DFT results

Crystal & System & Theory & Remark & Principal ²⁷Al hyperfine coupling of smallest magnitude [MHz] & Principal ²⁷Al hyperfine coupling of second-largest magnitude [MHz] & Largest-magnitude principal component of A(²⁷Al) [MHz] \\
\hline
alpha-Al2O3 & substitutional Bi impurity at the Al site, charge +1, spin 1/2, about C3 symmetry, nucleus: Al with 6 O at 1.84 to 2.01 Å, 2.93 Å from the atom with the most spin & hybrid DFT (HSE06) & the isotropic part lacks core polarization & -2.66 & -3.58 & -3.58 \\